compound; case; functional; remark; result
Si0.5Ge0.5(100)-(2×1), with one H on each dimer atom; reaction Si-H* + BuSH → Si-SBu* + H2 (BuSH = butanethiol), 1.22 nm² cell; r²SCAN+rVV10; "this method missed its lab check on barriers; one random arrangement of the alloy"; "activation barrier (from the adsorbed state) 1.56 eV; transition-state energy (relative to the separated reactants) 1.16 eV"
methylated amorphous SiO2 as a model for SiOCH, with 2.8 Si–CH3 nm⁻² and 1.4 OH nm⁻²; "reaction C4H10O3P* + H2O → BuPO3H2 + OH* at a full inhibitor layer of butylphosphonic acid (bound by BuPO3H2 + OH* → PC4H10O3* + H2O; 0.7 per nm²), 1.45 nm² cell"; r²SCAN+rVV10; "this method missed its lab check on layers' densities and losses; one patch of a glass that a learned potential made; the products lie above the transition state; the saddle covers only an earlier part of the step; the slab may have a lower form"; "activation barrier (from the adsorbed state) 0.63 eV; transition-state energy (relative to the separated reactants) 0.07 eV"
Si(100)-(2×1):Cl with one Cl per dimer atom; reaction Cl* + B2H6 → H* + B2H5Cl, 1.18 nm² cell; HSE06-D3(BJ)//r²SCAN+rVV10; r2SCAN+rVV10 missed its lab check on barriers; "activation barrier (from the adsorbed state) 1.86 eV; transition-state energy (relative to the separated reactants) 1.66 eV"
amorphous Si3N4 with 4.3 NH2 and 4.3 NH per nm²; reaction N-H* + RuO4 → N-RuO3(OH)*, 1.16 nm² cell; HSE06-D3(BJ)//r²SCAN+rVV10; "r2SCAN+rVV10 missed its lab check on barriers; a lower path may exist; a spin crossing wasn't calculated; an electron probably moves on adsorption; its edge-sharing tetrahedra may be unusually reactive; its electronic state is in doubt; one patch of a glass that a learned potential made; the slab has a lower form"; activation barrier (from the adsorbed state) 1.35 eV